Calculations on CoGeHo (Pnma) with r2SCAN yield a γ_min for Γ-point modes with ω > 50 cm⁻¹ of 0.39, a mode Grüneisen parameter of the highest-frequency zone-center phonon of 1.87, a pressure coefficient of the highest zone-center phonon frequency of 4.79 cm⁻¹ per GPa, a maximum zone-center phonon frequency without the nonanalytic correction of 221 cm⁻¹, a pressure derivative of the highest Raman-active phonon frequency of 4.79 cm⁻¹ per GPa and a bulk modulus from hydrostatic compression of 86 GPa. With r2SCAN, we obtain for La2PSi (Cmcm) a γ_min for Γ-point modes with ω > 50 cm⁻¹ of -0.14, a mode Grüneisen parameter of the highest-frequency zone-center phonon of 2.11, a pressure coefficient of the highest zone-center phonon frequency of 8.51 cm⁻¹ per GPa, a maximum zone-center phonon frequency without the nonanalytic correction of 282 cm⁻¹, a pressure derivative of the highest Raman-active phonon frequency of 8.51 cm⁻¹ per GPa and a bulk modulus from hydrostatic compression of 70 GPa. Calculations on GeOPr (R-3m) with r2SCAN yield a γ_min for Γ-point modes with ω > 50 cm⁻¹ of 0.75, a mode Grüneisen parameter of the highest-frequency zone-center phonon of 0.75, a pressure coefficient of the highest zone-center phonon frequency of 3.47 cm⁻¹ per GPa, a maximum zone-center phonon frequency without the nonanalytic correction of 416 cm⁻¹, a pressure coefficient of the highest-frequency Raman-active mode of 3.47 cm⁻¹ per GPa and a bulk modulus from hydrostatic compression of 90 GPa. Calculations on GaGeMo (P3_212) with r2SCAN yield a γ_min for Γ-point modes with ω > 50 cm⁻¹ of 0.46, a mode Grüneisen parameter of the highest-frequency zone-center phonon of 1.73, a pressure coefficient of the highest zone-center phonon frequency of 2.68 cm⁻¹ per GPa, a maximum zone-center phonon frequency without the nonanalytic correction of 268 cm⁻¹, a pressure derivative of the highest Raman-active phonon frequency of 2.55 cm⁻¹ per GPa and a bulk modulus from hydrostatic compression of 173 GPa. With r2SCAN, we obtain for Ca3Ir4Ge4 (I-43m) a γ_min for Γ-point modes with ω > 50 cm⁻¹ of 0.33, a mode Grüneisen parameter of the highest-frequency zone-center phonon of 2.40, a pressure coefficient of the highest zone-center phonon frequency of 5.58 cm⁻¹ per GPa, a maximum zone-center phonon frequency without the nonanalytic correction of 306 cm⁻¹, a pressure derivative of the highest Raman-active phonon frequency of 5.58 cm⁻¹ per GPa and a bulk modulus from hydrostatic compression of 132 GPa. Calculations on FeSi3 (P2_1/m) with r2SCAN yield a γ_min for Γ-point modes with ω > 50 cm⁻¹ of 0.24, a mode Grüneisen parameter of the highest-frequency zone-center phonon of 1.42, a pressure coefficient of the highest zone-center phonon frequency of 4.67 cm⁻¹ per GPa, a maximum zone-center phonon frequency without the nonanalytic correction of 506 cm⁻¹, a pressure derivative of the highest Raman-active phonon frequency of 4.67 cm⁻¹ per GPa and a bulk modulus from hydrostatic compression of 154 GPa. Calculations on GeNbPt (Pnma) with r2SCAN yield a γ_min for Γ-point modes with ω > 50 cm⁻¹ of 1.29, a mode Grüneisen parameter of the highest-frequency zone-center phonon of 1.74, a pressure coefficient of the highest zone-center phonon frequency of 2.38 cm⁻¹ per GPa, a maximum zone-center phonon frequency without the nonanalytic correction of 278 cm⁻¹, a pressure derivative of the highest Raman-active phonon frequency of 2.38 cm⁻¹ per GPa and a bulk modulus from hydrostatic compression of 202 GPa. With r2SCAN, we obtain for CoSi4 (I4/mmm) a γ_min for Γ-point modes with ω > 50 cm⁻¹ of 0.75, a mode Grüneisen parameter of the highest-frequency zone-center phonon of 1.58, a pressure coefficient of the highest zone-center phonon frequency of 5.04 cm⁻¹ per GPa, a maximum zone-center phonon frequency without the nonanalytic correction of 487 cm⁻¹, a pressure derivative of the highest Raman-active phonon frequency of 5.04 cm⁻¹ per GPa and a bulk modulus from hydrostatic compression of 153 GPa. Calculations on WGe2 (I4/mmm) with r2SCAN yield a γ_min for Γ-point modes with ω > 50 cm⁻¹ of 1.48, a mode Grüneisen parameter of the highest-frequency zone-center phonon of 1.48, a pressure coefficient of the highest zone-center phonon frequency of 2.18 cm⁻¹ per GPa, a maximum zone-center phonon frequency without the nonanalytic correction of 271 cm⁻¹, a pressure derivative of the highest Raman-active phonon frequency of 2.18 cm⁻¹ per GPa and a bulk modulus from hydrostatic compression of 185 GPa. Calculations on Al2CuS4 (Fd-3m) with r2SCAN yield a γ_min for Γ-point modes with ω > 50 cm⁻¹ of 0.05, a mode Grüneisen parameter of the highest-frequency zone-center phonon of 1.75, a pressure coefficient of the highest zone-center phonon frequency of 7.74 cm⁻¹ per GPa, a maximum zone-center phonon frequency without the nonanalytic correction of 414 cm⁻¹, a pressure derivative of the highest Raman-active phonon frequency of 5.58 cm⁻¹ per GPa and a bulk modulus from hydrostatic compression of 94 GPa. With r2SCAN, we obtain for SiW2 (Fddd) a γ_min for Γ-point modes with ω > 50 cm⁻¹ of 1.20, a mode Grüneisen parameter of the highest-frequency zone-center phonon of 1.62, a pressure coefficient of the highest zone-center phonon frequency of 2.83 cm⁻¹ per GPa, a maximum zone-center phonon frequency without the nonanalytic correction of 525 cm⁻¹, a pressure derivative of the highest Raman-active phonon frequency of 2.83 cm⁻¹ per GPa and a bulk modulus from hydrostatic compression of 300 GPa. With r2SCAN, we obtain for CaCo2Si2 (I4/mmm) a γ_min for Γ-point modes with ω > 50 cm⁻¹ of 0.85, a mode Grüneisen parameter of the highest-frequency zone-center phonon of 1.10, a pressure coefficient of the highest zone-center phonon frequency of 3.80 cm⁻¹ per GPa, a maximum zone-center phonon frequency without the nonanalytic correction of 403 cm⁻¹, a pressure derivative of the highest Raman-active phonon frequency of 3.80 cm⁻¹ per GPa and a bulk modulus from hydrostatic compression of 116 GPa.